When MgPt₃O₆ (Cmmm) (temperature: 300) is calculated with r²SCAN, the κ_ph ∥ c (300 K, BTE, r2SCAN) is 39.55 W/m-K.
We ran r²SCAN+rVV10 on AlVO₄ (R-3) (temperature: 300) and found that its κ_ph ∥ c (300 K, BTE, r2SCAN) is 3.51 W/m-K.
When PbGe₂Te₃ (P3m1) (temperature: 300) is calculated with r²SCAN+rVV10, the κ_ph ∥ c (300 K, BTE, r2SCAN) is 0.74 W/m-K.
When MgTe₈ (C2) (temperature: 300) is calculated with r²SCAN+rVV10, the κ_ph ∥ c (300 K, BTE, r2SCAN) is 0.39 W/m-K.
We ran r²SCAN on Li2LuYFe2H12 (F-43m) (temperature: 300) and found that its κ_ph ∥ c (300 K, BTE, r2SCAN) is 3.19 W/m-K.
When KLa₂Ga₃Ge₅As₄O₂ (P2₁/m) (temperature: 300) is calculated with r²SCAN, the κ_ph ∥ c (300 K, BTE, r2SCAN) is 2.16 W/m-K.
We ran r²SCAN on Ga₂SiO₅ (P-1) (temperature: 300) and found that its κ_ph ∥ c (300 K, BTE, r2SCAN) is 8.54 W/m-K.
We ran r²SCAN on ordered AgIn₀.₅Ga₀.₅TeSe (C2) (temperature: 300) and found that its κ_ph ∥ c (300 K, BTE, r2SCAN) is 0.73 W/m-K.
We ran r²SCAN on ordered Sr₀.₅Ca₀.₅ZnO₂ (P2₁/c) (temperature: 300) and found that its κ_ph ∥ c (300 K, BTE, r2SCAN) is 2.53 W/m-K.
We ran r²SCAN on CeHf₇O₁₆ (C2) (temperature: 300) and found that its κ_ph ∥ c (300 K, BTE, r2SCAN) is 7.00 W/m-K.
We ran r²SCAN+rVV10 on Ba₃SnS (Pnma) (temperature: 300) and found that its κ_ph ∥ c (300 K, BTE, r2SCAN) is 0.79 W/m-K.
We ran r²SCAN on MgGa₂GeN₄ (Pmn2₁) (temperature: 300, grain: 20) and found that its κ_ph ∥ c (300 K, BTE, r2SCAN) is 97.84 W/m-K.
We ran r²SCAN on Mg₂ZnF₆ (Cmmm) (temperature: 300) and found that its κ_ph ∥ c (300 K, BTE, r2SCAN) is 13.52 W/m-K.
When BaGa₄Te₇ (Pmn2₁) (temperature: 300) is calculated with r²SCAN, the κ_ph ∥ c (300 K, BTE, r2SCAN) is 0.65 W/m-K.
When AlSiCN (Pmn21) (temperature: 300, grain: 20) is calculated with r²SCAN, the κ_ph ∥ c (300 K, BTE, r2SCAN) is 235.01 W/m-K.
When NaGeB₃ (Pnnm) (temperature: 300) is calculated with r²SCAN, the κ_ph ∥ c (300 K, BTE, r2SCAN) is 3.03 W/m-K.
We ran r²SCAN on YAgO₂ (P6₃/mmc) (temperature: 300) and found that its κ_ph ∥ c (300 K, BTE, r2SCAN) is 25.25 W/m-K and its ratio of lattice thermal conductivity to coefficient of linear thermal expansion at 300 K (r2SCAN) is 4.96 MW/m.
We ran r²SCAN on BeWN2 (P63mc) (temperature: 300) and found that its κ_ph ∥ c (300 K, BTE, r2SCAN) is 35.01 W/m-K and its r2SCAN gain in phonon thermal conductivity at 300 K with all elements monoisotopic is 2.5 %.
We ran r²SCAN on Pd₃TeO₆ (C2/m) (temperature: 300) and found that its κ_ph ∥ c (300 K, BTE, r2SCAN) is 15.92 W/m-K.
When MgZn₂O₃ (P3m1) (temperature: 300) is calculated with r²SCAN, the κ_ph ∥ c (300 K, BTE, r2SCAN) is 17.65 W/m-K and the r2SCAN gain in phonon thermal conductivity at 300 K with all elements monoisotopic is 8.0 %.
When LuVRh₂SbAs (P-4m2) (temperature: 300) is calculated with r²SCAN, the κ_ph ∥ c (300 K, BTE, r2SCAN) is 8.31 W/m-K.
We ran r²SCAN+rVV10 on ordered In₀.₅Ga₀.₅Te₀.₅Se₀.₅ (R3m) (temperature: 300) and found that its κ_ph ∥ c (300 K, BTE, r2SCAN) is 1.51 W/m-K.
We ran r²SCAN on La2MgSnO6 (P21/c) (temperature: 300) and found that its κ_ph ∥ c (300 K, BTE, r2SCAN) is 5.03 W/m-K.
When SrMg₂F₆ (Pnma) (temperature: 300) is calculated with r²SCAN, the κ_ph ∥ c (300 K, BTE, r2SCAN) is 3.93 W/m-K.
We ran r²SCAN on HgBe₄Te₄ (R3m) (temperature: 300) and found that its κ_ph ∥ c (300 K, BTE, r2SCAN) is 3.98 W/m-K.
When Ga₂Cr₃O₁₂ (R-3) (temperature: 300) is calculated with r²SCAN, the κ_ph ∥ c (300 K, BTE, r2SCAN) is 1.06 W/m-K.
When K₄PbGe₃ (P-43n) (temperature: 300) is calculated with r²SCAN, the κ_ph ∥ c (300 K, BTE, r2SCAN) is 0.28 W/m-K.
We ran r²SCAN on YVO4 (I41/amd) (temperature: 300) and found that its κ_ph ∥ c (300 K, BTE, r2SCAN) is 10.97 W/m-K and its ratio of lattice thermal conductivity to coefficient of linear thermal expansion at 300 K (r2SCAN) is 2.52 MW/m. Experimentally, it has a thermal conductivity of 9.5 W/(m K) (single crystal, along c, undoped, approximate literature average).
We ran r²SCAN on GaSi₂P (R3m) (temperature: 300, grain: 20) and found that its κ_ph ∥ c (300 K, BTE, r2SCAN) is 55.03 W/m-K.
We ran r²SCAN on Y₂MoO₆ (C2/c) (temperature: 300) and found that its κ_ph ∥ c (300 K, BTE, r2SCAN) is 3.45 W/m-K.
When Si₃As₄ (I-42m) (temperature: 300) is calculated with r²SCAN+rVV10, the κ_ph ∥ c (300 K, BTE, r2SCAN) is 19.50 W/m-K.
We ran r²SCAN on Ca₂BiTaO₆ (P2₁) (temperature: 300) and found that its κ_ph ∥ c (300 K, BTE, r2SCAN) is 1.90 W/m-K.